Computed values

crystal; system; method; remark; result
an O vacancy near the interface of SiO2 on Si(001); 0.3 Å into the Si from interface 1; HSE06 hybrid DFT; "one site in one model; a metastable level; includes a wider rearrangement of the stack; its rebonding leaves an atom further out short of a bond; this method missed its lab check"; (+2/+1) charge transition level above the Si VBM 0.07 eV
O vacancy near the interfaces of HfO₂ over SiO₂ on Si(001); 4.6 Å into amorphous HfO₂ from interface 3 (the second SiO₂/HfO₂ interface), site bonded to 3 Hf; HISS; "one site in one model; a metastable level in HSE06; the same calculation in HSE06 missed its lab check"; (+1/0) charge transition level above the Si VBM 0.46 eV